Crystal  Symmetry  Case  Functional  Remark  Result
bixbyite In2O3  Ia-3  nitrogen–hydrogen complex (N_O–H_i), total spin moment of 0 μB in the +2 charge state and 1 μB in the +1 charge state, with a metastable structure in the +2 charge state  r²SCAN  one charge is never the lowest (negative U); from an extrapolated curve; such values missed their lab check  relaxation energy in charge state +2, from the equilibrium geometry of charge state +1 1.31 eV; relaxation energy in charge state +1, from the equilibrium geometry of charge state +2 2.94 eV
TiAlN2  I4_1/amd  osmium at an interstitial site (Os_i), ordered alloy  optB86b-vdW on r2SCAN geometries  not checked against measurements  solution energy of Os relative to bulk Os 10.18 eV
amorphous InGaO_x (In/Ga = 1/1)  -  O atom (bonded to 3 In and 1 Ga; 3.24 Å from the defect) at an O vacancy holding one H (charge -1; as H on metal; the missing O was bonded to 2 In and 2 Ga; nearest metals Ga at 1.9 Å, In at 2.1 Å, In at 2.2 Å, Ga at 2.3 Å and Ga at 3.6 Å)  r²SCAN  not checked against measurements; a learned potential made the glass; metals trap two of the electrons, and in HSE06 such forms are almost never as stable as charge +1; without the cell's charged background, about 0.2 eV higher per unit of positive charge; with the core hole its sign may differ  O 1s XPS binding energy shift (initial-state approximation) referenced to the mean of all O sites in the defect-free film -0.03 eV; initial-state O 1s core-level shift (CLS) from the same atom's binding energy in the pristine structure 0.10 eV
process HCl + Sn(OH)(OSnOH) → SnCl(OH) + Sn(OH)2 in the aqueous phase  -  1 M in pure H2O, no dissociation, no explicit solvent waters  DLPNO-CCSD(T)/CBS//B3LYP-D4 plus ωB97M-V/SMD solvation  checked against only a few measurements  free-energy change ΔG from reactants to products at 25 °C -72.2 kJ mol⁻¹